Calculations on an F atom (in F4W; bonded to W; accepting an H bond from O; one of 3 alike) of the adsorbed product of the step O-H* + O-WF5* → (O)2WF4* + HF (earlier: WF6 binds at O-H and loses F as HF) on am-InGaZnO₄ with a surface OH concentration of 6.9 per nm² (coverage 0.86 per nm²) with r²SCAN ΔSCF on r²SCAN+rVV10 geometries (remark: not checked against measurements; one small patch, and a learned potential made the glass; the surface is metastable, as it has a lower form; the product may have lower forms) yield an EB(F 1s) − EB(F 1s, F bonded to W in WF₆ gas) of -3.46 eV, a F 1s binding-energy shift excluding final-state relaxation, relative to F bound to W in gaseous WF₆ of -2.31 eV and a F 1s core-level shift minus its initial-state part, relative to F bonded to W in gas-phase WF₆ of -1.15 eV.